Compound & Symmetry & Theory & Result & observed \\
\hline
ZrVGe & I4/mmm & DFT-r2SCAN & volumetric mass density 6.94 g/cc; energy above the convex hull of competing phases -87 meV atom⁻¹; atomisation energy per atom 5.50 eV/atom; Fermi-level density of states 0.34 per eV per atom & - \\
KAg2Te2 & P2_1/m & r2SCAN+rVV10 & volumetric mass density 6.09 g/cc; energy above the convex hull of competing phases 33 meV atom⁻¹; atomisation energy per atom 2.91 eV/atom; Fermi-level density of states 0.13 per eV per atom & - \\
anti-Ruddlesden-Popper Sr4P2O & - & DFT-r2SCAN & volumetric mass density 3.85 g/cc; energy above the convex hull of competing phases -30 meV atom⁻¹; atomisation energy per atom 4.18 eV/atom & - \\
Li6NBr3 & P2_1/c & DFT-r2SCAN & volumetric mass density 2.77 g/cc; energy above the convex hull of competing phases 17 meV atom⁻¹; atomisation energy per atom 3.05 eV/atom & - \\
Hf2Fe7 & C2/m & DFT-r2SCAN & volumetric mass density 10.07 g/cc; energy above the convex hull of competing phases 32 meV atom⁻¹; atomisation energy per atom 5.18 eV/atom; Fermi-level density of states 0.54 per eV per atom & - \\
B2 ScCo & - & DFT-r2SCAN & volumetric mass density 5.58 g/cc; energy above the convex hull of competing phases -78 meV atom⁻¹; atomisation energy per atom 4.67 eV/atom; Fermi-level density of states 0.29 per eV per atom & - \\
lithium nitrate & R-3c & r2SCAN+rVV10 & volumetric mass density 2.48 g/cc; energy above the convex hull of competing phases -278 meV atom⁻¹; atomisation energy per atom 4.08 eV/atom & density 2.38 g/cm³ (given as specific gravity) \\
SrAl4O7 & C2/c & DFT-r2SCAN & volumetric mass density 3.25 g/cc; energy above the convex hull of competing phases 13 meV atom⁻¹; atomisation energy per atom 6.32 eV/atom & SrAl4O7 (β, orthorhombic, Cmme): density 4.84 g/cm³ (single crystal, X-ray density, phase prepared at high pressure) \\
Pr2CuFeO6 & P2_1/c & r2SCAN+U+rVV10 & volumetric mass density 7.11 g/cc; energy above the convex hull of competing phases -10 meV atom⁻¹ & - \\
ScZr & P-6m2 & DFT-r2SCAN & volumetric mass density 4.72 g/cc; energy above the convex hull of competing phases 37 meV atom⁻¹; atomisation energy per atom 4.83 eV/atom; Fermi-level density of states 1.26 per eV per atom & - \\
Ti3Zn2N & P4_132 & DFT-PBEsol & volumetric mass density 6.20 g/cc; energy above the convex hull of competing phases 53 meV atom⁻¹; Fermi-level density of states 1.00 per eV per atom & - \\
Zr2Ge & Pnma & DFT-r2SCAN & volumetric mass density 6.91 g/cc; energy above the convex hull of competing phases 89 meV atom⁻¹; atomisation energy per atom 5.80 eV/atom; Fermi-level density of states 0.69 per eV per atom & - \\